According to PBEsol ΔSCF on r2SCAN+rVV10 geometries, a surface Ru atom (bonded to H, 6 Al and 4 Ru, and to C of the adsorbate; 0.1 Å above the adsorbate-free surface's top heavy atom) beside reacted SiHMe3 (split into C2H6Si (on Ru), H (on Ru) and CH3 (on Ru)) on clean (110)-oriented RuAl surface (coverage 1.00 × 10¹⁴ cm⁻²) (remark: its lab check passed, but had no case like this; its calibration, in a metal, may not carry over; other products may be lower) has a Ru 3d5/2 binding energy (referenced to the Fermi level, calibrated to one measured line) of 278.81 eV.
According to r2SCAN ΔSCF on r2SCAN+rVV10 geometries, a surface Ru atom (bonded to H and 9 Ru, and to C of the adsorbate; level with the adsorbate-free surface's top heavy atom; one of 2 alike) beside intact adsorbed MgCp2 on bare Ru(0001) surface (coverage 0.99 × 10¹⁴ cm⁻²) (remark: its lab check passed, but had no case like this; partly dissociated, with a bond stretched by over 18%) has a Ru 3d5/2 binding energy (referenced to the Fermi level, calibrated to one measured line) of 279.71 eV, a ruthenium 3d5/2 core-electron binding energy shift (ΔCEBE) from the same level in the substrate of -0.28 eV, a ΔBE_initial(Ru 3d5/2) vs. substrate peak of -0.26 eV and a screening component of the substrate-referenced ruthenium 3d5/2 binding-energy shift of -0.02 eV.